Calculated properties

## InGaZnO4 (amorphous), Ga atom (with a share of the trapped electrons; neighbours O at 1.90, 1.91, 1.92 and 2.32 Å; nearest metal Ga at 2.71 Å; 1.67 Å from the defect) at an O vacancy (charge 0; the missing O was bonded to 1 In, 2 Ga and 1 Zn; nearest metals Ga at 1.5 Å, Ga at 1.7 Å, Zn at 2.2 Å, In at 2.4 Å and Ga at 3.5 Å)
LAK ΔSCF on r2SCAN geometries results
remark: not checked against measurements; a learned potential made the glass
Ga 2p binding energy relative to the average for gallium in the defect-free film: -0.06 eV

## beta-Ga2O3 (C2/m), P on O's site, charge -1, on the O site with 3 Ga at 1.84 to 1.94 Å, atom: Ga with 3 O at 1.85 to 1.88 Å and 1 P at 2.19 Å, 2.2 Å from the defect
PBEsol ΔSCF on r2SCAN geometries results
remark: such values missed their lab check, which had only other elements
gallium 2p core-electron binding energy minus its value at the same site in the defect-free lattice: -0.70 eV
Ga 2p core-level shift with respect to the site-averaged pristine bulk value: -0.63 eV